First-principles data

| Formula | Space group | Case | Functional | Remark | Defect–dislocation interaction energy at defect charge q = 0, with attraction counted as positive [eV] |
|---|---|---|---|---|---|
| Si | Fd-3m | C on Si's site at the Frank partial of interstitial type, Burgers vector 1/3⟨111⟩, line along ⟨110⟩, fault plane (111), core structure: 5/7 ring, with every atom fourfold, one defect per 15.4 Å of line | HSE06 on r2SCAN geometries | the same calculation in r2SCAN missed its lab check | 1.69 |